Calculated properties

- a-Si₀.₇₁Sc₀.₁₆Mg₀.₁₃O₁.₇₉: r2SCAN (remark: a learned potential made the glass) energy of formation -3.012 eV per atom
- a-Zr₀.₅₇Hf₀.₁₆Y₀.₁₆Ti₀.₁₁O₁.₉₂: r2SCAN+rVV10 (remark: a learned potential made the glass) gravimetric density 6.028 g/cc, Young's modulus of elasticity 137.052 GPa, average cation coordination number 6.575, mean bond distance 2.152 Å, formation energy E_f -3.687 eV per atom